First-principles data

With PBEsol, we obtain for trigonal BaSr<sub>2</sub>O<sub>3</sub> [#164] (P3m1 atomic arrangement with 17% mixed pairs) a crystallographic density D<sub>x</sub> of 5.509 g/cc, a mean nearest-neighbour distance of 2.618 Å, a lattice parameter a of 3.707 Å and a c of 18.27 Å. Calculations on HfSi2C3 [I-4m2] with r2SCAN yield a crystallographic density D<sub>x</sub> of 6.191 g/cc, a mean nearest-neighbour distance of 1.953 Å, a lattice parameter a of 3.226 Å, a c of 13.95 Å and an avg. NN distance at the Hf site (4 neighbors) of 2.126 Å. Calculations on monoclinic HfNb<sub>3</sub>Si<sub>4</sub> [#6] with PBE yield a crystallographic density D<sub>x</sub> of 7.417 g/cc, a mean nearest-neighbour distance of 2.531 Å, a lattice parameter a of 5.101 Å, a cell parameter along the b axis of 3.767 Å, a c of 6.637 Å and a β angle of the conventional unit cell of 90.54 deg. Calculations on NbPtS4 [P-3m1] with r2SCAN+D3(BJ) yield a crystallographic density D<sub>x</sub> of 5.983 g/cc, a mean nearest-neighbour distance of 2.430 Å, a lattice parameter a of 3.462 Å, a c of 11.13 Å and an avg. NN distance at the Pt site (6 neighbors) of 2.370 Å. With PBEsol, we obtain for Ca2AgBiO4 [Pmc21] a crystallographic density D<sub>x</sub> of 6.630 g/cc, a mean nearest-neighbour distance of 2.222 Å, a lattice parameter a of 3.328 Å, a cell parameter along the b axis of 11.64 Å, a c of 5.963 Å and an avg. NN distance at the Ca site (5 neighbors) of 2.402 Å. Calculations on tetragonal GeTiO<sub>3</sub> [#99] with PBEsol yield a crystallographic density D<sub>x</sub> of 4.537 g/cc, a mean nearest-neighbour distance of 1.901 Å, a lattice parameter a of 3.715 Å, a c of 4.469 Å and an avg. NN distance at the Ge site (8 neighbors) of 2.498 Å. With LDA, we obtain for cubic tellurium (Te) [#221] (-1% (001) biaxial strain) a crystallographic density D<sub>x</sub> of 6.943 g/cc, a mean nearest-neighbour distance of 3.108 Å, a minimum distance from Te to its nearest neighbors of 3.108 Å, a distance from Te to its farthest first-shell neighbor of 3.158 Å and a strain perpendicular to the (001) plane of 0.582 %. Experiment gives unstrained Te (amorphous) a density of 6 g/cm³ (293 K). With PBEsol, we obtain for tetragonal Ru<sub>2</sub>NiSi<sub>6</sub> [#139] a crystallographic density D<sub>x</sub> of 5.592 g/cc, a mean nearest-neighbour distance of 2.380 Å, a lattice parameter a of 3.805 Å, a c of 17.61 Å and an avg. NN distance at the Ru site (8 neighbors) of 2.440 Å. Calculations on orthorhombic PbSiCSn [#25] with PBE yield a crystallographic density D<sub>x</sub> of 6.419 g/cc, a mean nearest-neighbour distance of 2.218 Å, a lattice parameter a of 3.127 Å, a cell parameter along the b axis of 3.464 Å, a c of 8.740 Å and an avg. NN distance at the Pb site (2 neighbors) of 2.905 Å. Calculations on tausonite (strontium titanium trioxide) with PBEsol yield a crystallographic density D<sub>x</sub> of 5.152 g/cc, a mean nearest-neighbour distance of 2.109 Å, a lattice parameter a of 3.896 Å and an avg. NN distance at the Sr site (12 neighbors) of 2.755 Å. When it is measured, the density is 5.13 g/cm³ (synthetic) and a = 3.91 Å (cubic perovskite). With PBEsol, we obtain for tetragonal Pb<sub>2</sub>Zr<sub>2</sub>Ni<sub>3</sub>O<sub>8</sub> [#139] a crystallographic density D<sub>x</sub> of 7.243 g/cc, a mean nearest-neighbour distance of 2.027 Å, a lattice parameter a of 3.776 Å, a c of 28.97 Å and an avg. NN distance at the Pb site (4 neighbors) of 2.275 Å. With PBEsol, we obtain for InAuO [P4/mmm] a crystallographic density D<sub>x</sub> of 10.62 g/cc, a mean nearest-neighbour distance of 2.322 Å, a lattice parameter a of 3.336 Å, a c of 4.606 Å and an avg. NN distance at the Au site (4 neighbors) of 2.359 Å. With LDA, we obtain for MgSi2O4 [Imma] a crystallographic density D<sub>x</sub> of 3.325 g/cc, a mean nearest-neighbour distance of 1.778 Å, a lattice parameter a of 5.266 Å, a cell parameter along the b axis of 6.963 Å, a c of 7.871 Å and a first-shell ⟨d⟩ at the Si site of 1.922 Å. With rev-vdW-DF2, we obtain for trigonal Ga<sub>4</sub>B<sub>2</sub>N<sub>3</sub>P<sub>3</sub> [#156] a crystallographic density D<sub>x</sub> of 4.469 g/cc, a mean nearest-neighbour distance of 1.970 Å, a lattice parameter a of 3.104 Å, a c of 19.39 Å and a first-shell ⟨d⟩ at the Ga site of 2.528 Å. Calculations on rhombohedral Cd<sub>2</sub>STe [#166] with PBEsol yield a crystallographic density D<sub>x</sub> of 6.837 g/cc, a mean nearest-neighbour distance of 2.808 Å, a lattice parameter a of 4.007 Å, a c of 20.15 Å and an avg. NN distance at the Cd site (6 neighbors) of 2.862 Å. Calculations on tetragonal PbNdV<sub>2</sub>O<sub>5</sub> [#123] with PBEsol yield a crystallographic density D<sub>x</sub> of 8.265 g/cc, a mean nearest-neighbour distance of 2.080 Å, a lattice parameter a of 3.842 Å, a c of 7.259 Å and an avg. NN distance at the Pb site (12 neighbors) of 2.787 Å. With PBEsol, we obtain for cubic Pb<sub>2</sub>HfTiO<sub>6</sub> [#225] (+0.75% (001) biaxial strain) a crystallographic density D<sub>x</sub> of 9.385 g/cc, a mean nearest-neighbour distance of 2.144 Å, a minimum distance from Pb to its nearest neighbors of 2.840 Å, a distance from Pb to its farthest first-shell neighbor of 2.858 Å and a strain perpendicular to the (001) plane of -0.492 %. With PBEsol, we obtain for HfSiO4 [P2] a crystallographic density D<sub>x</sub> of 4.495 g/cc, a mean nearest-neighbour distance of 1.718 Å, a lattice parameter a of 5.593 Å, a cell parameter along the b axis of 5.796 Å, a c of 9.386 Å and a β angle of the conventional unit cell of 99.71 deg. When HfSiO4 (hafnon (zircon type), I41/amd) is measured, the density is 6.97 g/cm³. Calculations on tetragonal Pb<sub>2</sub>Ir<sub>2</sub>O<sub>5</sub> [#123] with PBEsol yield a crystallographic density D<sub>x</sub> of 11.83 g/cc, a mean nearest-neighbour distance of 2.145 Å, a lattice parameter a of 5.550 Å, a c of 4.007 Å and an avg. NN distance at the Pb site (10 neighbors) of 2.798 Å. Calculations on Zr2CN [Fd-3m] with PBEsol yield a crystallographic density D<sub>x</sub> of 7.051 g/cc, a mean nearest-neighbour distance of 2.304 Å and a lattice parameter a of 9.227 Å. Calculations on monoclinic RuCoB<sub>2</sub> [#11] with PBEsol yield a crystallographic density D<sub>x</sub> of 8.790 g/cc, a mean nearest-neighbour distance of 2.065 Å, a lattice parameter a of 4.066 Å, a cell parameter along the b axis of 3.321 Å, a c of 5.431 Å and a β angle of the conventional unit cell of 110.6 deg. With PBEsol, we obtain for cubic Sn<sub>3</sub>Sb<sub>2</sub> [#224] (-1% (001) biaxial strain) a crystallographic density D<sub>x</sub> of 5.681 g/cc, a mean nearest-neighbour distance of 3.054 Å, a minimum distance from Sb to its nearest neighbors of 3.054 Å, a distance from Sb to its farthest first-shell neighbor of 3.054 Å and a strain perpendicular to the (001) plane of 1.752 %. With PBE, we obtain for tetragonal Na<sub>2</sub>Al<sub>2</sub>SiAs [#99] a crystallographic density D<sub>x</sub> of 2.578 g/cc, a mean nearest-neighbour distance of 2.752 Å, a lattice parameter a of 4.266 Å, a c of 7.184 Å and an avg. NN distance at the As site (4 neighbors) of 2.653 Å. Calculations on B1 aluminium nitride with PBEsol yield a crystallographic density D<sub>x</sub> of 4.113 g/cc, a mean nearest-neighbour distance of 2.023 Å, a lattice parameter a of 4.045 Å and a shortest interatomic distance involving Al of 2.023 Å. In the lab, it shows a = 4.04 Å (rocksalt). In the lab, AlN (P63mc) shows a density of 3.3 g/cm³ (ceramic, 99% purity). Calculations on tetragonal BiScAl<sub>2</sub>O<sub>6</sub> [#121] with PBEsol yield a crystallographic density D<sub>x</sub> of 6.701 g/cc, a mean nearest-neighbour distance of 1.965 Å, a lattice parameter a of 5.190 Å, a c of 7.432 Å and an avg. NN distance at the Bi site (20 neighbors) of 2.857 Å. Calculations on tetragonal Nb<sub>2</sub>WO<sub>6</sub> [#136] with r2SCAN yield a crystallographic density D<sub>x</sub> of 7.437 g/cc, a mean nearest-neighbour distance of 2.004 Å, a lattice parameter a of 4.939 Å, a c of 8.525 Å and an avg. NN distance at the W site (6 neighbors) of 2.027 Å. Calculations on trigonal Ti<sub>2</sub>SSe<sub>2</sub>Te [#164] with PBE+D3(BJ) yield a crystallographic density D<sub>x</sub> of 5.339 g/cc, a mean nearest-neighbour distance of 2.545 Å, a lattice parameter a of 3.456 Å, a c of 24.85 Å and an avg. NN distance at the Ti site (6 neighbors) of 2.583 Å. With PBEsol, we obtain for MoAl3 [I4/mmm] a crystallographic density D<sub>x</sub> of 4.929 g/cc, a mean nearest-neighbour distance of 2.675 Å, a lattice parameter a of 3.783 Å, a c of 8.327 Å and an avg. NN distance at the Mo site (12 neighbors) of 2.767 Å. With PBE, we obtain for Y2Ga2AlN5 [I4mm] a crystallographic density D<sub>x</sub> of 5.739 g/cc, a mean nearest-neighbour distance of 2.026 Å, a lattice parameter a of 3.332 Å, a c of 21.59 Å and an avg. NN distance at the Y site (6 neighbors) of 2.369 Å. Calculations on tetragonal yttrium orthoniobate (YNbO<sub>4</sub>) [#119] with r2SCAN yield a crystallographic density D<sub>x</sub> of 4.621 g/cc, a mean nearest-neighbour distance of 2.013 Å, a lattice parameter a of 4.002 Å, a c of 11.03 Å and an avg. NN distance at the Y site (6 neighbors) of 2.261 Å. Measurements on YNbO4 (β-fergusonite, C2/c) find a density of 5.57 g/cm³ (calculated from cell). With PBE, we obtain for tetragonal HfGeSi<sub>2</sub>O<sub>8</sub> [#119] a crystallographic density D<sub>x</sub> of 5.735 g/cc, a mean nearest-neighbour distance of 1.718 Å, a lattice parameter a of 6.459 Å, a c of 6.042 Å and an avg. NN distance at the Ge site (8 neighbors) of 2.134 Å. Calculations on C15 HfV<sub>2</sub> [#227] (-1% (001) biaxial strain) with PBEsol yield a crystallographic density D<sub>x</sub> of 9.910 g/cc, a mean nearest-neighbour distance of 2.674 Å, a minimum distance from V to its nearest neighbors of 2.526 Å, a distance from V to its farthest first-shell neighbor of 2.565 Å and a strain perpendicular to the (001) plane of 2.015 %. Experiment gives unstrained HfV2 (Laves C15, Fd-3m) a density of 9.3 g/cm³.